First-principles data

Q: What does HSE06 hybrid DFT give for the Ca2Cu2Ga (100) surface (C2/c, no. 15) (13.7 Å film)?
A: The N(E) within ~0.2 eV of EF is 0.383 states/eV per atom.

Q: What does DFT (PBEsol) give for the Ta4CoAl (110) surface (P4/mcc, no. 124) (8.8 Å film)?
A: The N(E) within ~0.2 eV of EF is 1.280 states/eV per atom.

Task: estimate the r2SCAN+SOC result for Ag2GaAl6 (C2/m, no. 12).
Answer: N(E) within ~0.2 eV of EF 0.333 states/eV per atom

Task: estimate the DFT-LDA result for the (110) surface of Ru4FeGa5 (P4/mmm) (8.4 Å film).
Answer: N(E) within ~0.2 eV of EF 0.919 states/eV per atom, near-EF spin polarization -4.48 % and highest spin magnetic moment among all atomic sites 2.291 μ_B